DFT results

crystal & system & functional & remark & result \\
\hline
Ti(CH$_{3}$)Cl* → Ti(CH$_{3}$)* + Cl* step on the Al-terminated γ-TiAl(110) slab & - & optB88-vdW//rev-vdW-DF2 & the same calculation in rev-vdW-DF2 missed its lab check & E$_{TS}$ − E$_{IS}$, with the adsorbed reactant as initial state 0.95 eV \\
MoO$_{2}$Br$_{2}$* dissociation to MoO$_{2}$Br* + Br* at the (321) surface of molybdenum & - & rev-vdW-DF2 & this method missed its lab check; it probably has a faster way to split; only an estimate, as no saddle converged & E$_{TS}$ − E$_{IS}$, with the adsorbed reactant as initial state 0.14 eV; apparent activation barrier, referenced to the gas-phase reactant -6.33 eV \\
SiFN(CH$_{3}$)$_{2}$ dissociation into N(CH$_{3}$)$_{2}$ and SiF on the Si-terminated (011) surface of IrSi (lattice axes b < a < c) & - & rev-vdW-DF2 & this method missed its lab check & E$_{TS}$ − E$_{IS}$, with the adsorbed reactant as initial state 0.80 eV \\
the reaction Ni(Me-amd)* → Ni(CH3NC(CH3)NCH2)* + H* on Ni-terminated δ-Ni2Si(100) (axes b < a < c) & Me-amd: N,N'-dimethylacetamidinate & r2SCAN+rVV10//rev-vdW-DF2 & the same calculation in rev-vdW-DF2 missed its lab check; the barrier may be too low, as DFT didn't follow the whole path & E$_{TS}$ − E$_{IS}$, with the adsorbed reactant as initial state 0.89 eV \\
conversion of the ring species cyclo[C(CCH$_{2}$)CHCH(O)CHCH]* to cyclo[C(CCH)CHCH(O)CHCH]* with release of H* onto Ru(10$\bar{1}$1) & - & r2SCAN+rVV10//rev-vdW-DF2 & the same calculation in rev-vdW-DF2 missed its lab check & E$_{TS}$ − E$_{IS}$, with the adsorbed reactant as initial state 0.44 eV \\
CH$_{3}$C(O)CHC(CH$_{2}$)O* dissociation to CH$_{2}$C(O)CHC(CH$_{2}$)O* + H* at the (211) surface of rhodium & - & RPBE//rev-vdW-DF2 & - & E$_{TS}$ − E$_{IS}$, with the adsorbed reactant as initial state 0.84 eV \\
CHCHCHCHCHO* dissociation to CHCHCCHCHO* + H* at the (111) surface of copper & - & optB88-vdW//rev-vdW-DF2 & the same calculation in rev-vdW-DF2 missed its lab check & E$_{TS}$ − E$_{IS}$, with the adsorbed reactant as initial state 1.15 eV \\
the reaction Ir(C2H4)* → Ir* + C2H4* on Ir(111) precovered with 3.9 CO per nm² & 1.03 nm² cell & optB88-vdW//rev-vdW-DF2 & the same calculation in rev-vdW-DF2 missed its lab check on clean surfaces' barriers; DFT didn't follow the whole path & E$_{TS}$ − E$_{IS}$, with the adsorbed reactant as initial state 1.36 eV; E$_{a}$,rev (from separately adsorbed products) 0.28 eV \\
CH$_{2}$CHCHCCH$_{2}$* dissociation to CH$_{2}$CCHCCH$_{2}$* and H* on NiSi(010) with mixed Ni/Si termination (indexed with b < a < c) & - & RPBE//rev-vdW-DF2 & only an estimate, as no saddle converged & E$_{TS}$ − E$_{IS}$, with the adsorbed reactant as initial state 1.06 eV; apparent activation barrier, referenced to the gas-phase reactant -0.87 eV \\
the reaction CH3C(O)N* → CH3CO* + N* on Co(0001) & - & optB88-vdW//rev-vdW-DF2 & the same calculation in rev-vdW-DF2 missed its lab check & E$_{TS}$ − E$_{IS}$, with the adsorbed reactant as initial state 0.81 eV \\
decomposition of adsorbed Al(acac) to adsorbed Al and adsorbed acac on the (111) surface of nickel & acac: acetylacetonate & rev-vdW-DF2 & this method missed its lab check & E$_{TS}$ − E$_{IS}$, with the adsorbed reactant as initial state 1.71 eV \\
reaction Ru(Me-amd)(CO)* → Ru(Me-amd)* + CO* on Al-terminated RuAl(100) & Me-amd: N,N'-dimethylacetamidinate & r2SCAN+rVV10//rev-vdW-DF2 & the same calculation in rev-vdW-DF2 missed its lab check & E$_{TS}$ − E$_{IS}$, with the adsorbed reactant as initial state 2.41 eV \\
formation of SiCl$_{2}$CH$_{3}$* and an adsorbed chlorine atom from SiCl$_{3}$CH$_{3}$* on silicon-terminated C49-type TiSi$_{2}$(021) (Miller indices for a < c < b) & - & rev-vdW-DF2 & this method missed its lab check & E$_{TS}$ − E$_{IS}$, with the adsorbed reactant as initial state 0.70 eV; apparent activation barrier, referenced to the gas-phase reactant 0.31 eV \\
dissociation of adsorbed CH$_{3}$CH(CH$_{3}$)NCCH$_{3}$ into CH$_{3}$C(CH$_{3}$)NCCH$_{3}$* and H* on Al-terminated θ-CuAl$_{2}$(001) & - & r2SCAN+rVV10//rev-vdW-DF2 & the same calculation in rev-vdW-DF2 missed its lab check & E$_{TS}$ − E$_{IS}$, with the adsorbed reactant as initial state 0.86 eV \\
dissociation of adsorbed SiH$_{2}$N(CH$_{3}$)$_{2}$ into adsorbed N(CH$_{3}$)$_{2}$ and SiH$_{2}$ on the Si-terminated CoSi$_{2}$(111) surface & - & r2SCAN+rVV10//rev-vdW-DF2 & the same calculation in rev-vdW-DF2 missed its lab check & E$_{TS}$ − E$_{IS}$, with the adsorbed reactant as initial state 0.79 eV \\
the reaction Rh(acac)* → Rh(CH3C(O)CC(CH3)O)* + H* on Al/Rh-terminated RhAl(110) & acac: acetylacetonate & RPBE//rev-vdW-DF2 & - & E$_{TS}$ − E$_{IS}$, with the adsorbed reactant as initial state 0.62 eV \\